DFT results

Calculations on Rh2USi2 in I4/mmm, No. 139 (+3.6% biaxial strain parallel to (110)) with SevenNet-l3i5 (machine-learned potential) yield an energy difference ΔE with respect to the unstrained lattice of 35.35 meV per atom and a mean in-plane stress σ∥ (positive = tensile) of 8.947 GPa.
With PBEsol, we obtain for AlAuO2 in Pna2_1, No. 33 (cell parameters taken from AgAlO2) a hole effective mass (harmonic mean over directions) of 2.609 m0.
With vdW-DF, we obtain for Mn2CrI6 in C2/m, No. 12 (-0.5% biaxial strain parallel to (001)) a maximum spin magnetic moment on a single atom of 4.483 μ_B.
Calculations on SnNd2LaO in P4/mmm, No. 123 with PBEsol+SOC yield a theoretical E_gap of 0.00 eV.